Calculations on neutral Vac_{Co} (site 2 of 3) in Co5PdNi6 (Cmmm) (36-atom cell, from the pure elements) with HSE06 (remark: doubtful: it includes the strain energy of another functional's geometry) yield a formation energy of 1.53 eV.
With PBEsol, we obtain for neutral Cs_{i} in Cs2NaVI6 (P-3m1) (30-atom cell, from the pure elements) a formation energy of -1.38 eV.
Calculations on neutral Zr_{Hf} in HfZrO (P3m1) (27-atom cell, from the pure elements) with PBEsol yield a formation energy of -0.01 eV.
With rSCAN, we obtain for neutral Sn_{Ge} in SnGe2SiO8 (Cmmm) (24-atom cell, from the pure elements) (remark: doubtful: it includes the strain energy of another functional's geometry) a formation energy of 0.46 eV.
Calculations on neutral Al_{Cu} in TaCuAl2 (P4/mmm) (32-atom cell, from the pure elements) with HSE06 (remark: doubtful: it includes the strain energy of another functional's geometry) yield a formation energy of 0.17 eV.
Calculations on neutral Vac_{Zr} (site 2 of 2) in Zr3Pd12In (P4/mmm) (32-atom cell, from the pure elements) with SG4 (remark: doubtful: it includes the strain energy of another functional's geometry) yield a formation energy of 5.66 eV.
Calculations on neutral Vac_{Si} (next to 1 Ge and 3 Si) in Sn6GeSi3 (P1) (30-atom cell, from the pure elements) with PBEsol (remark: doubtful: a label or description may not fit the structure that was computed) yield a formation energy of 1.09 eV.
With HSE06, we obtain for a neutral Sn interstitial in Cs2SnCl6 (P-3m1) (27-atom cell, from the pure elements) a formation energy of 0.09 eV.
Calculations on a neutral As vacancy (site 1 of 5) in In4Ga3P2As5 (R3m) (42-atom cell, from the pure elements) with r2SCAN+D3(BJ) (remark: doubtful: it includes the strain energy of another functional's geometry) yield a formation energy of 2.71 eV.
Calculations on neutral Zn_{i} in Cd5ZnS2Te4 (Pm) (24-atom cell, from the pure elements) with PBEsol yield a formation energy of 1.86 eV.
With HSE06, we obtain for neutral Vac_{Ag} in SrAgAl6 (P4/mmm) (32-atom cell, from the pure elements) (remark: doubtful: it includes the strain energy of another functional's geometry) a formation energy of 1.09 eV.
With r²SCAN, we obtain for neutral Vac_{S} in MgSc4C2S (P-6m2) (32-atom cell, from the pure elements) a formation energy of 4.62 eV.
With SevenNet-l3i5 (machine-learned potential), we obtain for neutral Se_{S} in Hf2SSe3 (P3m1) (24-atom cell, from the pure elements) (remark: doubtful: it includes the strain energy of another functional's geometry) a formation energy of 0.41 eV.
Calculations on neutral H_{i} in Sc8C2O (C2/m) (33-atom cell, from the pure elements) with HSE06 (remark: doubtful: it includes the strain energy of another functional's geometry) yield a formation energy of -0.74 eV.
With SCAN+rVV10, we obtain for neutral Vac_{O} (next to 2 Si) in GeSiO4 (P2221) (24-atom cell, from the pure elements) a formation energy of 5.71 eV.
With r2SCAN+D3(BJ), we obtain for neutral Vac_{Sn} in Zr4SnPN2 (P-6m2) (32-atom cell, from the pure elements) a formation energy of 2.38 eV.
Calculations on neutral Se_{Si} in ThSiSe (I4/mmm) (30-atom cell, from the pure elements) with r²SCAN (remark: doubtful) yield a formation energy of -1.77 eV.
With PBEsol, we obtain for a neutral Sn vacancy (next to 3 Si and 1 Sn) in Sn3GeSi12 (Cm) (32-atom cell, from the pure elements) (remark: doubtful: it relaxed to a cell whose proportions differ from the given one's by over 8%) a formation energy of 0.42 eV.
Calculations on neutral Vac_{C} in Na2CS3 (C2/c) (36-atom cell, from the pure elements) with PET-OMAD-S (machine-learned potential) yield a formation energy of -0.29 eV.
Calculations on a neutral Ni vacancy (next to 4 Fe, 4 Mn and 4 Ni) in MnFe3Ni4 (P2/m) (32-atom cell, from the pure elements) with r2SCAN+rVV10 yield a formation energy of 1.90 eV.
With MACE-MPA-0 (machine-learned potential), we obtain for a neutral Fe vacancy in FePd6Al (P4/mmm) (32-atom cell, from the pure elements) a formation energy of 1.41 eV.
Calculations on neutral H_{i} in Cu6InO8Cl (Fm-3m) (32-atom cell, from the pure elements) with PBEsol yield a formation energy of -0.39 eV.
Calculations on neutral Ti_{Sc} (site 3 of 3) in Sc5Ti3N8 (R-3m) (32-atom cell, from the pure elements) with HSE06 (remark: doubtful: it includes the strain energy of another functional's geometry) yield a formation energy of 0.85 eV.
With PET-OMat-S (machine-learned potential), we obtain for a neutral Cl vacancy in In4ClI3 (Cmmm) (32-atom cell, from the pure elements) (remark: doubtful: the cell's symmetry or starting geometry may have kept it from a lower structure) a formation energy of 2.81 eV.